{"compound": "the reaction Rh(CH2CHCH2)* + H* → Rh* + CH3CHCH2* on Rh(100)", "method": "rev-vdW-DF2", "remark": "this method missed its lab check; the saddle is only one stage's, and another may be higher; DFT didn't follow the whole path", "activation barrier with respect to the separately adsorbed reactants [eV]": 0.70}
{"compound": "reaction Ir(C2H4)2(acac)* + H* → Ir(C2H4)2* + Hacac* on Ir(211)", "system": "Hacac: acetylacetone (enol), acac: acetylacetonate", "method": "RPBE//rev-vdW-DF2", "remark": "DFT didn't follow the whole path", "activation barrier with respect to the separately adsorbed reactants [eV]": 0.65}
{"compound": "reaction Ru(CH2CHCHCH2)(PhEt)* + O* → Ru(CH2CHCHCH2)* + cyclo[C(CH2CH3)(O)CHCHCHCHCH]* on Ru(0001) precovered with 5.0 O per nm²", "system": "1.59 nm² cell, PhEt: ethylbenzene", "method": "r2SCAN+rVV10//rev-vdW-DF2", "remark": "the same calculation in rev-vdW-DF2 missed its lab check on clean surfaces' barriers; a pose with a barely broken bond is lower; an adsorbed state may be short-lived; the barrier may be far too high, as the path may not begin at the reactant's lowest pose; the barrier may be too low, as DFT didn't follow the whole path; DFT didn't follow the whole path", "activation barrier with respect to the separately adsorbed reactants [eV]": 1.46}